Calculated properties

When Ba8SbP4 (space group #216) is calculated with r2SCAN+rVV10, the atomic volume is 47.6 Å^3/atom.

When Cu2KCs2Cl6 (space group #12) is calculated with r²SCAN, the spin-wave stiffness coefficient is 66 meV Å² and the magnetic exchange stiffness (A_ex) is 0.08 pJ/m.

When Si_O in rutile titanium dioxide is calculated with DD-RSH-CAM (remark: this method failed its lab check on such levels), the transition level ε(4+/3+) measured down from the CBM is 0.62 eV.

We ran r²SCAN on recoil-free γ-ray resonance absorption by tin-119 in Sn2PdBa8 (space group #12) and found that its electric field gradient asymmetry η at the tin nucleus is 0.80.

When Mn2O(PO4) (space group C2/c) is calculated with r2SCAN+U shifted to the HSE06 gap, the direct absorption coefficient at 589 nm is 5.5 per μm.

We ran r²SCAN on ZnTi2O10P2 (space group #43) and found that its rms displacement u_rms of Zn along [100] at T = 298 K is 0.110 angstrom, its b-axis RMS displacement of Zn at 298 K is 0.106 angstrom, its u_rms of Zn along c at 298 K is 0.107 angstrom, its rms displacement u_rms of Ti along [100] at T = 298 K is 0.070 angstrom, its b-axis RMS displacement of Ti at 298 K is 0.080 angstrom and its u_rms of Ti along c at 298 K is 0.070 angstrom.

When CeK3Sb2Te6 (space group #12) is calculated with r2SCAN+rVV10, the K 3p PDOS per atom integrated over occupied states is 6.0, the centroid of the occupied K 3p PDOS (E_VBM = 0) is -14.49 eV, the Ce 5d PDOS per atom integrated over occupied states is 1.8, the Ce 4f PDOS per atom integrated over occupied states is 1.2, the centroid of the occupied Ce 4f PDOS (E_VBM = 0) is -0.14 eV and the Sb 5s PDOS per atom integrated over occupied states is 2.0.

We ran r²SCAN on recoil-free γ-ray resonance absorption by iridium-193 in Ir2TiCaGe (space group #119) and found that its nuclear quadrupole splitting of Ir is -4.79 mm/s, its EFG V_zz (Ir) is -29.6 ×10²¹ V/m² and its electric field gradient asymmetry η at the iridium nucleus is 0.55.